Q: What does HSE06 give for high-pressure clinoenstatite (MgSiO₃) (C2/c) (strained +1.8% in shear between [001] and [010])?
A: The computed direct gap E_g,dir is 6.802 eV, the strain energy is 0.974 meV per atom and the shear stress σ_s is 1.721 GPa.
In the lab, unstrained MgSiO3 (enstatite, Pbca) shows a band gap of 8.8 eV (300 K, normal-incidence specular reflectance).

Task: estimate the RS-DDH result for C₆H₉AlF₃NO (P2₁/c).
Answer: computed direct gap E_g,dir 6.727 eV

Q: What does r²SCAN give for Mg₂SeS (P4̄m2) (-3% uniaxial deformation along [100], cell otherwise fixed)?
A: The computed direct gap E_g,dir is 3.426 eV.

Q: What does HSE03 give for HfSe₃ (P2₁/m)?
A: The computed direct gap E_g,dir is 1.141 eV.

Q: What does B3LYP give for LaPbNaBr₆ (P3)?
A: The computed direct gap E_g,dir is 4.965 eV.

Q: What does rev-vdW-DF2 give for InOBr (Pmmn) (on the lattice of TlOBr)?
A: The computed direct gap E_g,dir is 1.773 eV.

Q: What does HSE06 give for CsGeTaS5 (P-1)?
A: The computed direct gap E_g,dir is 1.852 eV.

Q: What does evGW0@r²SCAN give for rhombohedral S (pressure: 1 GPa)?
A: The computed direct gap E_g,dir is 3.979 eV.